Simulation summary

Calculations on the initial uptake of tetrakis(dimethylamido)hafnium after the inhibitor butanethiol (100 Pa; a full layer wherever it stays) on bare Pt(111) surface relative to amorphous HfO2 with 6.7 OH nm⁻² (10 Pa precursor partial pressure) with transition-state theory on optB88-vdW//r2SCAN+rVV10 (no better than guessing on published processes) (remark: r2SCAN+rVV10 missed its lab check on sticking probabilities; first steps on ideal surfaces, not a film's selectivity; one patch of a glass that a learned potential made; the limits are for a further step that takes 1 s or no time; this approach missed its lab check on selectivity; uptake on HfO2 may be too low; uptake on Pt(111) is rough) yield a lower bound on log10(r_uptake on Pt(111) / r_uptake on HfO2) at 150 °C of -29.0, a lower bound on log10(r_uptake on Pt(111) / r_uptake on HfO2) at 250 °C of -25.4, a lower bound on log10(r_uptake on Pt(111) / r_uptake on HfO2) at 350 °C of -22.9, an upper bound of log_10(r_Pt(111)/r_HfO2), r = uptake rate, at 150 °C of -25.6, an upper bound of log_10(r_Pt(111)/r_HfO2), r = uptake rate, at 250 °C of -20.5 and an upper bound of log_10(r_Pt(111)/r_HfO2), r = uptake rate, at 350 °C of -17.0.